Compound; Case; Theory; Remark; ΔE_diss(0 K) [eV]
the gas-phase dissociation CuF(hfac)⁺ → CuF + hfac⁺ (rearranged); hfac: hexafluoroacetylacetonato; ωB97M-V//ωB97X-D3(BJ); "not checked against measurements; a ground state's spin is unsure"; 3.07
gas-phase dissociation V(NtBu)Br3⁺ → V(NtBu)Br2⁺ + Br; -; ωB97M-V//ωB97X-D3(BJ); not checked against measurements; 1.64
the gas-phase dissociation LaH(iPr)2⁺ → La(iPr)2 + H⁺; -; ωB97M-V//ωB97X-D3(BJ); not checked against measurements; 10.11
gas-phase dissociation Nb(tBu)F4⁺ → NbF4⁺ + tBu; -; ωB97M-V//ωB97X-D3(BJ); "not checked against measurements; the ion is at best metastable"; 1.51
gas-phase dissociation LaCl2(NHtBu)⁺ (rearranged) → LaCl2⁺ + NHtBu; -; ωB97M-V//ωB97X-D3(BJ); not checked against measurements; 2.16
gas-phase dissociation Y(NH2)(OiPr)2⁻ → Y(OiPr)2⁻ + NH2; -; ωB97M-V//ωB97X-D3(BJ); not checked against measurements; 3.58
the gas-phase dissociation MnCp(CO)(CNMe)⁺ → MnCp(CO) + CNMe⁺; CNMe: methyl isocyanide; ωB97M-V//ωB97X-D3(BJ); "not checked against measurements; a ground state's spin is unsure"; 6.91
gas-phase dissociation Ge(hmds)(OH)⁻ → Ge(hmds)⁻ + OH; hmds: bis(trimethylsilyl)amido; ωB97M-V//ωB97X-D3(BJ); not checked against measurements; 4.03